Simulation summary

## step H₂* + F* → HF* + H* on Rh(111) with a preadsorbed F coverage of 11.9 nm⁻², 1.01 nm² cell
optB88-vdW//rev-vdW-DF2 results
remark: the same calculation in rev-vdW-DF2 missed its lab check on clean surfaces' barriers; it binds differently on the clean surface
energy of the transition state less that on the clean surface, both relative to the gas: 1.59 eV

## dissociation of adsorbed CoH(PF₃)₄ into adsorbed Co(PF₃)₄ and H on Co/Si-terminated CoSi(100) with 5.1 preadsorbed P atoms per nm², 1.56 nm² cell
optB88-vdW//rev-vdW-DF2 results
remark: the same calculation in rev-vdW-DF2 missed its lab check on clean surfaces' barriers; it binds differently on the clean surface; the clean surface's cell may differ in width; the clean surface's value is doubtful
energy of the transition state less that on the clean surface, both relative to the gas: 0.84 eV

## reaction MoCp2Cl2* → MoCpCl2* + (Cp)* on Mo(110) precovered with 3.4 C2H5 per nm², 1.75 nm² cell
r2SCAN+rVV10//rev-vdW-DF2 results
remark: the same calculation in rev-vdW-DF2 missed its lab check on clean surfaces' barriers; the clean surface's value is doubtful; the clean surface was searched harder than the layer; only an estimate, as no saddle converged
energy of the transition state less that on the clean surface, both relative to the gas: 1.43 eV

## SiH₂I–I bond-breaking step SiH₂I₂* → SiH₂I* + I* on Si-terminated t-WSi₂(112) with 4.8 CH₃ nm⁻² preadsorbed, 1.24 nm² cell
optB88-vdW//rev-vdW-DF2 results
remark: the same calculation in rev-vdW-DF2 missed its lab check on clean surfaces' barriers; the barrier may be too high, as the path starts above the reactants' lowest state; the surface itself rearranges; the layer rearranges into a higher form than its reference, and a lower one may exist; it binds differently on the clean surface
energy of the transition state less that on the clean surface, both relative to the gas: 1.25 eV

## the reaction AlH3(N(CH3)3)* → AlH3* + N(CH3)3* on Al-terminated Al3Ta(110) precovered with 15.1 F per nm², 1.4 nm² cell
rev-vdW-DF2 results
remark: this method missed its lab check on clean surfaces' barriers; the layer has a lower arrangement that the search missed; the surface itself rearranges; counts from the reactant's rearranged layer; the top may be too high, as its layer is in a higher form than the reactant's; the search may have missed a lower arrangement of the layer; may include a further rebuilding of the surface; only an estimate, as no saddle converged; it binds differently on the clean surface
energy of the transition state less that on the clean surface, both relative to the gas: 0.49 eV

## dissociation of adsorbed SiH₃N(CH₃)₂ into adsorbed SiH₂N(CH₃)₂ and H on the O-covered, Si-terminated Mo₃Si(110) surface (16.3 O nm⁻²), 1.35 nm² cell
RPBE//rev-vdW-DF2 results
remark: the surface itself rearranges; counts from the reactant's rearranged layer; the top may be too high, as its layer is in a higher form than the reactant's; the search may have missed a lower arrangement of the layer; may include a further rebuilding of the surface; it binds differently on the clean surface
energy of the transition state less that on the clean surface, both relative to the gas: 1.48 eV

## SiHCl₃* → SiCl₃* + H* over Si-terminated NbSi₂(101̄2) in the presence of 7.8 CH₃ per nm², 1.53 nm² cell
RPBE//rev-vdW-DF2 results
remark: the surface itself rearranges; the layer rearranges into a higher form than its reference, and a lower one may exist; may include a further rebuilding of the surface; the saddle is mainly another motion than the bond's breaking; the clean surface's value is doubtful
energy of the transition state less that on the clean surface, both relative to the gas: 1.51 eV

## the reaction SiH3N(CH3)2* → SiH2N(CH3)2* + H* on Si-terminated C54-TiSi2(111) precovered with 8.8 Si per nm², 1.36 nm² cell
optB88-vdW//rev-vdW-DF2 results
remark: the same calculation in rev-vdW-DF2 missed its lab check on clean surfaces' barriers; it binds differently on the clean surface
energy of the transition state less that on the clean surface, both relative to the gas: 0.79 eV

## the reaction Si2Cl6* → SiCl2SiCl3* + Cl* on Ni/Si-terminated NiSi(111) precovered with 1.9 dmap per nm², 1.54 nm² cell, dmap: 1-dimethylamino-2-propoxide
rev-vdW-DF2 results
remark: this method missed its lab check on clean surfaces' barriers; the layer has a lower arrangement that the search missed; the saddle is mainly another motion than the bond's breaking; the clean surface's cell may differ in width
energy of the transition state less that on the clean surface, both relative to the gas: 0.05 eV

## the reaction NiCl2* + H* → NiCl* + HCl* on Si-terminated NiSi2(111) precovered with 7.8 H per nm², 1.15 nm² cell
RPBE//rev-vdW-DF2 results
remark: the layer rearranges into a higher form than its reference, and a lower one may exist
energy of the transition state less that on the clean surface, both relative to the gas: 0.64 eV

## the reaction N2H4* → 2 NH2* on Ru(0001) precovered with 1.3 hfac per nm², 1.59 nm² cell, hfac: hexafluoroacetylacetonate
optB88-vdW//rev-vdW-DF2 results
remark: the same calculation in rev-vdW-DF2 missed its lab check on clean surfaces' barriers; the clean surface's cell may differ in width
energy of the transition state less that on the clean surface, both relative to the gas: -0.52 eV

## dissociation of adsorbed Si₃H₈ into SiH₃SiHSiH₃* and H* on the Ru/Si-terminated (110) surface of CsCl-type RuSi at a Cl precoverage of 7.2 nm⁻², 0.97 nm² cell
r2SCAN+rVV10//rev-vdW-DF2 results
remark: the same calculation in rev-vdW-DF2 missed its lab check on clean surfaces' barriers; the barrier may be too high, as the path starts above the reactants' lowest state; the surface itself rearranges; the clean surface was searched harder than the layer
energy of the transition state less that on the clean surface, both relative to the gas: 2.39 eV

## reaction RuCp2* → Ru(Cp)* + (Cp)* on Al-terminated RuAl(100) precovered with 16.1 H per nm², 1.61 nm² cell
RPBE//rev-vdW-DF2 results
remark: the saddle is mainly another motion than the bond's breaking; it binds differently on the clean surface; the clean surface's value is doubtful
energy of the transition state less that on the clean surface, both relative to the gas: -1.17 eV

## decomposition of AlCl₃* to AlCl₂* + Cl* on Al/Ni-terminated NiAl(110) preloaded with 3.7 (Cp)/nm², 1.64 nm² cell
optB88-vdW//rev-vdW-DF2 results
remark: the same calculation in rev-vdW-DF2 missed its lab check on clean surfaces' barriers; the saddle has no imaginary mode on a rigid slab; it binds differently on the clean surface; the clean surface's cell may differ in width
energy of the transition state less that on the clean surface, both relative to the gas: 1.33 eV

## the reaction Al(C2H5)3* → Al(C2H5)2* + C2H5* on Al/Sc-terminated Al3Sc(111) precovered with 2.5 (MeCp) per nm², 2.03 nm² cell
rev-vdW-DF2 results
remark: this method missed its lab check on clean surfaces' barriers; the layer rearranges into a higher form than its reference, and a lower one may exist; may include a further rebuilding of the surface; it binds differently on the clean surface; the clean surface's cell may differ in width
energy of the transition state less that on the clean surface, both relative to the gas: 1.45 eV

## bromine transfer to the surface (MoBr₄* → MoBr₃* + Br*) on tetragonal MoSi₂(112) with Si termination and an initial Br adatom density of 6.5 nm⁻², 1.24 nm² cell
rev-vdW-DF2 results
remark: this method missed its lab check on clean surfaces' barriers; the layer has a lower arrangement that the search missed; the saddle has no imaginary mode on a rigid slab; the surface itself rearranges; the layer rearranges into a higher form than its reference, and a lower one may exist; getting through the layer probably has a higher barrier; it binds differently on the clean surface
energy of the transition state less that on the clean surface, both relative to the gas: 3.90 eV

## reaction Al(C2H5)* → Al* + C2H5* on Al-terminated Al3Ti(110) precovered with 10.7 C per nm², 1.4 nm² cell
r2SCAN+rVV10//rev-vdW-DF2 results
remark: the same calculation in rev-vdW-DF2 missed its lab check on clean surfaces' barriers; the layer has a lower arrangement that the search missed; the surface itself rearranges; may include a further rebuilding of the surface
energy of the transition state less that on the clean surface, both relative to the gas: -1.49 eV

## reaction TiCpCl3* → TiCpCl2* + Cl* on Al-terminated γ-TiAl(110) precovered with 7.3 CH3 per nm², 1.37 nm² cell
optB88-vdW//rev-vdW-DF2 results
remark: the same calculation in rev-vdW-DF2 missed its lab check on clean surfaces' barriers; the surface itself rearranges; counts from the reactant's rearranged layer; the clean surface's value is doubtful
energy of the transition state less that on the clean surface, both relative to the gas: 0.93 eV

## reaction Al(N(CH3)2)3* → Al(N(CH3)2)2* + N(CH3)2* on Al-terminated θ-CuAl2(001) precovered with 2.2 dmap per nm², 1.83 nm² cell, dmap: 1-dimethylamino-2-propoxide
optB88-vdW//rev-vdW-DF2 results
remark: the same calculation in rev-vdW-DF2 missed its lab check on clean surfaces' barriers; the surface itself rearranges; the layer rearranges into a higher form than its reference, and a lower one may exist
energy of the transition state less that on the clean surface, both relative to the gas: 1.51 eV

## reaction Ir(MeCp)(chd)* + O* → Ir(cyclo[CH2CHCHCHCHCH])(MeCp)* + OH* on Ir(211) precovered with 7.7 O per nm², 1.82 nm² cell, chd: 1,3-cyclohexadiene
RPBE//rev-vdW-DF2 results
remark: the barrier may be far too high, as the path may not begin at the reactant's lowest pose; it binds differently on the clean surface; the clean surface's cell may differ in width
energy of the transition state less that on the clean surface, both relative to the gas: 4.62 eV

## Cl elimination from adsorbed SiCl₄ to adsorbed SiCl₃ on Si-terminated IrSi(011) (lattice axes b < a < c) carrying 7.6 preadsorbed Si/nm², 1.57 nm² cell
optB88-vdW//rev-vdW-DF2 results
remark: the same calculation in rev-vdW-DF2 missed its lab check on clean surfaces' barriers; the saddle is mainly another motion than the bond's breaking; it binds differently on the clean surface
energy of the transition state less that on the clean surface, both relative to the gas: -0.42 eV